Computed values

Crystal, Symmetry, System, Functional, Remark, Result
Mo(110) (clean), -, "band of the symmetric Mo-O stretch of OH bonded to three Mo (one mode per cell) at the reacting site before the step OH* → O* + H* (earlier: OH is adsorbed alone), 1.1 nm² cell", rev-vdW-DF2, not checked against measurements, "infrared intensity (per cell, field normal to the surface) 0.4 km/mol"
an N vacancy with added O near the interface of SiO2 on Si3N4 (model 2), -, 0.0 Å into the amorphous Si3N4 from interface 1, HSE06, one site in one model, "net spin moment (charge state +1) 0.00 μB; length of the O atom's shortest bond, to Si (charge state +1) 1.712 Å; intrinsic atomic orbital (IAO) charge of the O atom (charge state +1) -0.86 e"
gas-phase protolysis TiCpCl3 + N2H4 → Ti(NH2NH)Cl3 + CpH, -, -, r2SCAN-D4//ωB97X-D3(BJ), the same calculation in ωB97M-V missed its lab check on transition metals' reaction enthalpies, reaction enthalpy at 298 K 21.9 kJ/mol
O2 adsorbed on α-cristobalite SiO2(101) with 4.9 OCH3 per nm², -, "coverage 0.61 per nm², intact", RPBE-D3//r2SCAN+rVV10, "not checked against measurements; at best metastable, as a reacted form is lower in r2SCAN+rVV10", adsorption energy (negative if bound) -0.06 eV
monoclinic ZrO2, -, "substitutional chlorine impurity at the oxygen site (ClO), on the O site with 3 Zr neighbours at a mean 2.09 Å, net spin 0 μB at charge +1 and 1 μB at charge 0", r2SCAN, the host also self-traps holes; such energies were too low in their lab check, vertical emission energy if radiative (hole capture at charge 0) 3.42 eV
"B1 MgO in which 1 Mg atoms are replaced by B and 1 O atoms by N, in 16 formula units", -, "lowest arrangement found, stress-free, space group Cm", PBEsol, not checked against measurements, "lowest zone-center optical phonon (32-atom cell, no LO-TO splitting) 198 cm-1; highest zone-center optical phonon (32-atom cell, no LO-TO splitting) 1206 cm-1"
polar orthorhombic ZrO2 (space group 29) with cation-site Ga at 6.25% and compensating O vacancies on 1.56% of the O sublattice, -, "clamped to the polar phase's (111) plane at -1% biaxial strain, in its own lowest orientation, one quasi-random Zr30Ga2O63 cell", HSE06 on r2SCAN+rVV10 geometries, not checked against measurements; the best-oriented polar phase is strongly distorted, computed band gap (counting any defect levels) 5.22 eV
magnesium oxide MgO, -, "substitutional fluorine impurity at the oxygen site paired with a substitutional titanium impurity at the magnesium site (FO–TiMg), charge 0, spin 3/2, about Cs symmetry, nucleus: Ti with 5 O at 2.22 to 2.23 Å and 1 F at 2.28 Å, part of the defect and with the most spin", HSE06, "transition-metal guests' couplings missed their lab check; much of the isotropic part may be the PAW potential's error; the orbital term is left out, and may be large", isotropic ⁴⁷Ti hyperfine coupling a 17.1 MHz
gallium nitride GaN, -, "substitutional lithium impurity at the gallium site paired with a substitutional phosphorus impurity at the nitrogen site (LiGa–PN), charge +1, spin 1/2, about C1 symmetry, nucleus: Li with 3 N at 1.88 to 2.00 Å, 1 P at 2.28 Å and 3 Ga at 2.49 to 2.72 Å, part of the defect, 2.28 Å from the atom with the most spin", HSE06, this charge is never the stable one, principal ⁷Li hyperfine value (smallest in size) 5.63 MHz; principal ⁷Li hyperfine value (middle in size) 5.97 MHz; principal ⁷Li hyperfine value (largest in size) 9.28 MHz
"Zn/O co-doped AlN (4.17% Zn on metal sites, 4.17% O on anion sites) constrained to the flat-layered hexagonal geometry", -, "stress-free, one quasi-random Al46Zn2N46O2 cell", PBEsol, not checked against measurements, energy relative to the wurtzite phase 189.2 meV per formula unit
BP (F-43m) at 6.25% Si occupancy of the B site (2.7×10²¹ Si atoms per cm³), -, "periodic array of neutral dopants, at the undoped r2SCAN lattice, no spin-orbit coupling", TASK on r2SCAN geometries, not checked against measurements; the Fermi level is uncertain, Fermi level above the conduction band edge 0.500 eV
"adsorbed atomic I on Al/Rh-terminated, (110)-oriented RhAl predosed with O to a coverage of 8.9 × 10¹⁴ atoms/cm²", -, 1.01 nm² cell, RPBE//rev-vdW-DF2, the same calculation in rev-vdW-DF2 missed its lab check on clean surfaces; the surface itself rearranges; may include a further rebuilding of the surface, adsorption energy (negative if bound) -1.69 eV; change in adsorption energy from the clean surface (positive if weaker) 0.85 eV
step IrF* + H* ⟶ HF* + Ir* on the Ir(100) slab, -, -, rev-vdW-DF2, this method puts whole depositions too far uphill, reaction energy (each species adsorbed separately) 1.49 eV
"fluorinated wurtzite ZnO(10-10), with 11.9 F per nm²", -, "surface Zn atom (bonded to 2 O and F, and to 2 Cl of the adsorbate; 1.5 Å below the adsorbate-free surface's top heavy atom) beside reacted ZrCl4 (split into Cl3F2Zr (with F2 from the slab, on O and Zn) and Cl (on Zn)), coverage 0.75 per nm²", PBEsol ΔSCF on r2SCAN+rVV10 geometries, "its lab check passed, but had no case like this; the surface is metastable, as it has a lower form; other products may be lower", core-level Zn 2p3/2 binding-energy shift (relative to the substrate's own line) 0.88 eV
"a-InGaZnO4 (low density, 4.75 g/cc)", -, "O atom (neighbours Ga at 1.86 Å (which has 4 O), Ga at 1.87 Å (4 O), In at 2.17 Å (5 O); 2.55 Å from the defect) at an O vacancy (charge +2; the missing O was bonded to 3 In and 1 Ga; nearest metals In at 2.0 Å, In at 2.2 Å, Ga at 2.4 Å, In at 2.8 Å and Zn at 3.6 Å)", r2SCAN with a full core hole, such values missed their lab check; a learned potential made the glass; includes a lasting rearrangement of the glass, shift of the onset of the O K-edge absorption (relative to the same atom without the defect) -0.48 eV; shift of the centroid of the O K-edge absorption (relative to the same atom without the defect) -0.57 eV
"cubic rocksalt (B1) Al0.67Sc0.33N with calcium and titanium substituting 8.33% and 8.33% of the cations, respectively", -, "stress-free, one quasi-random Al24Sc16Ti4Ca4N48 cell", LDA, the same calculation in r2SCAN+rVV10 missed its lab check, energy relative to the wurtzite phase -38.6 meV per formula unit
β-Si3N4, P63/m, "interstitial Ir, charge -2, spin 1/2, about C3h symmetry, nucleus: N with 3 Si at 1.73 to 1.75 Å, 5.42 Å from the atom with the most spin, mean of 6 alike", r2SCAN on HSE06 geometries, this charge is never the stable one, quadrupole coupling eQVzz/h of ¹⁴N -2.38 MHz; net spin on the atom (in its Voronoi cell) 0.002 electrons
"near-interface Ge dangling bond (back bonds: 2 Ge, 1 O) in GeO2 on Ge(001)", -, "0.9 Å into the Ge from interface 1, total charge 0, reaction: Ge-F + H2O → Ge-OH + HF", HSE06, one path at one site in one model; not checked against measurements, energy of the initial state relative to the neutral passivated site alone and H2O in the gas 0.06 eV; energy of the final state relative to the neutral passivated site alone and H2O in the gas 0.15 eV
amorphous oxide of Ga and Zn in the atomic ratio 1:5, -, "O atom (neighbours Ga at 1.87 Å (which has 4 O), Ga at 1.90 Å (4 O), Ga at 1.92 Å (4 O)), defect-free, quenched sample 7, 1 eV broadening, energy scale calibrated to ZnO's measured peak", LAK with a full core hole on r2SCAN geometries, such values missed their lab check; a learned potential made the glass, onset of the O K-edge absorption (where the cross-section reaches 0.25 Mb) 532.56 eV; centroid of the O K-edge absorption (over 528 to 548 eV) 538.76 eV; peak energy of the O K-edge absorption (1st of 3 peaks) 534.3 eV; peak energy of the O K-edge absorption (2nd of 3 peaks) 539.0 eV; peak energy of the O K-edge absorption (3rd of 3 peaks) 544.0 eV
cubic tantalum carbide TaC, Fm-3m, "freestanding NW (wire axis ∥ [100], D = 0.44 nm), 6 atoms per repeat, as Ta3C3", RPBE on rescaled r2SCAN geometries, -, density of states at the Fermi level 0.458 states/(eV atom)
gaseous RhH(GeH3)(MeCp), -, -, ωB97X-D3(BJ), "a species has a lower, rearranged form; a species has a lower isomer", dipole moment 3.64 D
alpha-Al2O3, R-3c, "substitutional chlorine impurity at the oxygen site paired with a substitutional chlorine impurity at the oxygen site (ClO–ClO), charge +1, spin 1/2, about C1 symmetry, nucleus: Cl with 3 Al at 2.13 to 2.28 Å, part of the defect, 2.86 Å from the atom with the most spin", HSE06, this charge is never the stable one, quadrupole coupling eQVzz/h of ³⁵Cl -17.6 MHz; field-gradient asymmetry η 0.75; net spin on the atom (in its Voronoi cell) 0.000 electrons
monoclinic Ga2O3, -, "substitutional vanadium impurity at the gallium site, on the Ga site with 6 O neighbours at a mean 2.00 Å, net spin 1 μB at charge +1 and 2 μB at charge 0", HISS, such values missed their lab check, "relaxation energy (charge +1, from the geometry of charge 0) 1.10 eV; Huang Rhys factor (charge +1, from the geometry of charge 0) 18; effective phonon energy (charge +1, along the +1/0 configuration coordinate) 58 meV; relaxation energy (charge 0, from the geometry of charge +1) 1.13 eV; Huang Rhys factor (charge 0, from the geometry of charge +1) 19; effective phonon energy (charge 0, along the +1/0 configuration coordinate) 56 meV"
"ZnO in the flat-layer P6_3/mmc-type hexagonal structure (planarity imposed), 25% of cation sites occupied by Ca", -, "clamped to the wurtzite phase's (0001) plane at +3% biaxial strain, one quasi-random Zn36Ca12O48 cell", LDA, not checked against measurements, lattice constant a 3.423 Å; lattice constant c 4.612 Å